1. Mg2Ag2Au5 intermetallic (space group P-1, #2): DFT (r2SCAN) average Bader charge of Mg 1.62 e, average Bader charge of Ag -0.08 e, average Bader charge of Au -0.62 e
2. Ra5SiI5 (space group C2/m, #12): r²SCAN+rVV10 average Bader charge of Ra 1.33 e, average Bader charge of Si -2.30 e, average Bader charge of I -0.87 e